When the decomposition PtI2* → PtI* + I* over Si-terminated PtSi(011), indexed with b < a < c is calculated with rev-vdW-DF2, the TS Pt···I distance (bond cleavage) is 3.44 Å, the imaginary frequency of the transition state (magnitude, rigid slab) is 27 cm⁻¹, the q_Bader(ads) at the TS is -1.08 e and the ZPE correction to Ea,fwd is -0.01 eV.